| Compound | Case | Method | Remark | Fermi-level-independent charge state in the band gap of amorphous HfO2 [e] |
|---|---|---|---|---|
| regular Si atom (as a self-trapping site) near the interface of amorphous HfO2 on amorphous SiO2 | z = 2.2 Å into a-SiO2 (z = 0 at interface 1), bonding neighbors: 4 O | r2SCAN | one site in one model; shallow levels aren't counted; a charge that is stable in HSE06 wasn't tried in r2SCAN | 0.00 |